Calculations on Rh on Zn's site in MgZnO2 in Pmc21 (an ordered alloy, in the growth that favours it most, with chemical potentials relative to the elements of 0 eV for Rh and -1.69 eV for Zn) with r2SCAN with HSE06 band edges (remark: the host itself is unstable; the chemical potentials are unsure; not checked against measurements) yield a defect formation energy of the +1 charge state for E_F at the valence band edge of 0.07 eV, a defect formation energy of the 0 charge state for E_F at the valence band edge of 2.20 eV, a defect formation energy of the -1 charge state for E_F at the valence band edge of 6.22 eV and an E_form (E_F at midgap) of 2.00 eV.
With r2SCAN with HSE06 band edges + a polaron self-interaction correction, we obtain for Pb_Y in YAG (Y3Al5O12) (optimal growth conditions for doping, Pb at -1.39 eV and Y at -8.43 eV on a chemical-potential scale where the pure elements are 0) (remark: not checked against measurements) a defect formation energy of the 0 charge state for E_F at the valence band edge of 1.19 eV.
With r2SCAN with HSE06 band edges, we obtain for a vanadium substitutional on aluminum in cubic ordered Ga0.875Al0.125As in F-43m, No. 216 (alloy with ordered site occupancies, growth conditions best suited to forming the defect, μ_V − μ_V(elemental) = -0.57 eV, μ_Al − μ_Al(elemental) = -0.49 eV) (remark: not checked against measurements) a defect formation energy of the +2 charge state for E_F at the valence band edge of 1.74 eV, a defect formation energy of the 0 charge state for E_F at the valence band edge of 1.17 eV, a defect formation energy of the -1 charge state for E_F at the valence band edge of 2.58 eV and an E_form (E_F at midgap) of 1.17 eV.
Calculations on Sc_Nb in ζ-Nb2O5 (optimal growth conditions for doping, Sc at -8.41 eV and Nb at -7.36 eV on a chemical-potential scale where the pure elements are 0) with r2SCAN with HSE06 band edges (remark: not checked against measurements) yield a defect formation energy of the 0 charge state for E_F at the valence band edge of 3.48 eV.
With r2SCAN with HSE06 band edges, we obtain for Ni_Al in CuAu-ordered Ga0.5Al0.5As in P-4m2, No. 115 (alloy with ordered site occupancies, growth conditions best suited to forming the defect, μ_Ni − μ_Ni(elemental) = -0.36 eV, μ_Al − μ_Al(elemental) = -1.02 eV) (remark: the defect may not keep this charge in a larger cell; not checked against measurements) a defect formation energy of the +2 charge state for E_F at the valence band edge of 1.88 eV.
With r2SCAN with HSE06 band edges, we obtain for Ga_Al in tetragonal ordered In0.5Al0.5P in P-4m2, No. 115 (optimal growth conditions for doping, Ga at -0.29 eV and Al at -0.74 eV on a chemical-potential scale where the pure elements are 0) (remark: not checked against measurements) a defect formation energy of the 0 charge state for E_F at the valence band edge of 0.06 eV and an E_form (E_F at midgap) of 0.06 eV.
With r2SCAN+rVV10 with HSE06 band edges, we obtain for Fe_i in rhombohedral Sb2Te3 (dopant-favourable growth limit, μ_Fe − μ_Fe(elemental) = 0 eV) (remark: an unsure finite-size correction; a lower state may be missing; not checked against measurements) a defect formation energy of the +2 charge state for E_F at the valence band edge of 1.07 eV, a defect formation energy of the +1 charge state for E_F at the valence band edge of 1.17 eV, a defect formation energy of the 0 charge state for E_F at the valence band edge of 1.53 eV and an E_form (E_F at midgap) of 1.39 eV.
Calculations on interstitial Au in ZrSiO4 in I41/amd (in the growth that favours it most, with chemical potentials relative to the elements of 0 eV for Au) with r2SCAN with HSE06 band edges (remark: a lower state may be missing; not checked against measurements) yield a defect formation energy of the +2 charge state for E_F at the valence band edge of 1.53 eV, a defect formation energy of the +1 charge state for E_F at the valence band edge of 3.22 eV, a defect formation energy of the 0 charge state for E_F at the valence band edge of 7.81 eV and an E_form (E_F at midgap) of 6.45 eV.
Calculations on K_Cd in wurtzite CdSe (for atomic reservoirs at Δμ(K) = 0 eV and Δμ(Cd) = 0 eV, zero being the pure element) with r2SCAN+rVV10 with HSE06 band edges + a polaron self-interaction correction (remark: not converged with the cell's size; not checked against measurements) yield a defect formation energy of the 0 charge state for E_F at the valence band edge of 0.85 eV.
Calculations on I on S's site in galena (PbS) in Fm-3m (in the growth that favours it most, with chemical potentials relative to the elements of -1.1 eV for I and -1.34 eV for S) with r2SCAN+rVV10 with HSE06 band edges + a hydrogenic model with r2SCAN's band mass (remark: not checked against measurements) yield a defect formation energy of the 0 charge state for E_F at the valence band edge of 0.80 eV.
With r2SCAN with HSE06 band edges, we obtain for interstitial Al in MgZn7Se8 in F-43m (an ordered alloy, in the growth that favours it most, with chemical potentials relative to the elements of -0.07 eV for Al) (remark: a lower state may be missing; the guest may have taken a host atom's site; an unsure finite-size correction; not checked against measurements) a defect formation energy of the +3 charge state for E_F at the valence band edge of -2.19 eV and an E_form (E_F at midgap) of 1.55 eV.
Calculations on H_As in cubic ordered AlSb0.125As0.875 in F-43m, No. 216 (ordered alloy, Wyckoff 24g, coordinated by 4 Al at an average distance of 2.47 Å, most favourable growth limit, chemical potentials relative to the elemental phases of -0.71 eV (H) and -1.25 eV (As)) with r2SCAN with HSE06 band edges (remark: not checked against measurements) yield a defect formation energy of the +2 charge state for E_F at the valence band edge of 1.55 eV, a defect formation energy of the +1 charge state for E_F at the valence band edge of 2.36 eV, a defect formation energy of the 0 charge state for E_F at the valence band edge of 2.82 eV, a defect formation energy of the -1 charge state for E_F at the valence band edge of 4.36 eV, a defect formation energy of the -2 charge state for E_F at the valence band edge of 6.07 eV and an E_form (E_F at midgap) of 2.82 eV.
Calculations on P_i in cubic ordered AlSb0.75As0.25 in P-43m, No. 215 (ordered structure, atoms exchanged with the bulk elements) with HSE06 (remark: a lower state may be missing; the guest may have taken a host atom's site; not checked against measurements) yield a defect formation energy of the +3 charge state for E_F at the valence band edge of 1.33 eV.
Calculations on Ru_Ge in cristobalite-like GeSe2 in I-42d, No. 122 (optimal growth conditions for doping, Ru at -0.8 eV and Ge at -0.06 eV on a chemical-potential scale where the pure elements are 0) with r2SCAN+rVV10 with HSE06 band edges (remark: a lower state may be missing; not checked against measurements) yield a defect formation energy of the -1 charge state for E_F at the valence band edge of 3.70 eV and a defect formation energy of the -2 charge state for E_F at the valence band edge of 5.62 eV.
With r2SCAN with HSE06 band edges, we obtain for Ti_Ge in tetragonal ordered Ge0.25Si0.75 in P-4m2, No. 115 (alloy with ordered site occupancies, growth conditions best suited to forming the defect, μ_Ti − μ_Ti(elemental) = -1.66 eV, μ_Ge − μ_Ge(elemental) = 0 eV) (remark: not checked against measurements) a defect formation energy of the -1 charge state for E_F at the valence band edge of 4.64 eV.
Calculations on Ir_Ga in cubic ordered Ga0.75Al0.25P in P-43m, No. 215 (alloy with ordered site occupancies, growth conditions best suited to forming the defect, μ_Ir − μ_Ir(elemental) = -1.21 eV, μ_Ga − μ_Ga(elemental) = -0.42 eV) with r2SCAN with HSE06 band edges (remark: a lower state may be missing; not checked against measurements) yield a defect formation energy of the +1 charge state for E_F at the valence band edge of 2.03 eV, a defect formation energy of the 0 charge state for E_F at the valence band edge of 2.81 eV and an E_form (E_F at midgap) of 2.81 eV.
Calculations on P_i in luzonite Ga0.75Al0.25As (alloy with ordered site occupancies, growth conditions best suited to forming the defect, μ_P − μ_P(elemental) = -0.24 eV) with r2SCAN with HSE06 band edges (remark: a lower state may be missing; not checked against measurements) yield a defect formation energy of the +2 charge state for E_F at the valence band edge of 3.41 eV, a defect formation energy of the +1 charge state for E_F at the valence band edge of 2.78 eV and a defect formation energy of the -1 charge state for E_F at the valence band edge of 4.49 eV.
With HSE06, we obtain for interstitial Mo in ferroelectric LiNbO3 in R3c (with the pure elements as reservoirs) (remark: a lower state may be missing; the guest may have taken a host atom's site; a hybrid suits this metal reservoir poorly; not checked against measurements) a defect formation energy of the +2 charge state for E_F at the valence band edge of -5.31 eV.
With r2SCAN+rVV10 with HSE06 band edges, we obtain for La_Mg in cubic ordered Mg0.75Cd0.25Te in P-43m, No. 215 (alloy with ordered site occupancies, growth conditions best suited to forming the defect, μ_La − μ_La(elemental) = -3.14 eV, μ_Mg − μ_Mg(elemental) = -1.02 eV) (remark: not checked against measurements) a defect formation energy of the +1 charge state for E_F at the valence band edge of 0.03 eV and an E_form (E_F at midgap) of 1.40 eV.
Calculations on Al on Bi's site in BiSbTe3 in P2/m (an ordered alloy, in the growth that favours it most, with chemical potentials relative to the elements of -1.28 eV for Al and -0.63 eV for Bi) with r2SCAN+rVV10 with HSE06 band edges (remark: an unsure finite-size correction; not checked against measurements) yield a defect formation energy of the 0 charge state for E_F at the valence band edge of 0.39 eV and an E_form (E_F at midgap) of 0.39 eV.
With HSE06, we obtain for Ni on Si's site in diamond cubic Si in Fd-3m (with the pure elements as reservoirs) (remark: a hybrid suits this metal reservoir poorly; not checked against measurements) a defect formation energy of the +1 charge state for E_F at the valence band edge of 1.86 eV.
Calculations on Sr_Ga in cubic GaP (optimal growth conditions for doping, Sr at -2.21 eV and Ga at -0.73 eV on a chemical-potential scale where the pure elements are 0) with r2SCAN with HSE06 band edges (remark: not converged with the cell's size; not checked against measurements) yield a defect formation energy of the +1 charge state for E_F at the valence band edge of 3.10 eV, a defect formation energy of the 0 charge state for E_F at the valence band edge of 3.36 eV, a defect formation energy of the -1 charge state for E_F at the valence band edge of 4.16 eV and an E_form (E_F at midgap) of 3.03 eV.
With r2SCAN+rVV10 with HSE06 band edges, we obtain for Au_Bi in rhombohedral Bi2Te3 (for atomic reservoirs at Δμ(Au) = 0 eV and Δμ(Bi) = 0 eV, zero being the pure element) (remark: not checked against measurements) a defect formation energy of the -2 charge state for E_F at the valence band edge of 1.98 eV and an E_form (E_F at midgap) of 1.14 eV.
Calculations on interstitial Cu in Zn4SeS3 in P-43m (an ordered alloy, in the growth that favours it most, with chemical potentials relative to the elements of 0 eV for Cu) with r2SCAN with HSE06 band edges (remark: a lower state may be missing; not checked against measurements) yield a defect formation energy of the +1 charge state for E_F at the valence band edge of -0.09 eV, a defect formation energy of the -1 charge state for E_F at the valence band edge of 5.87 eV and an E_form (E_F at midgap) of 1.42 eV.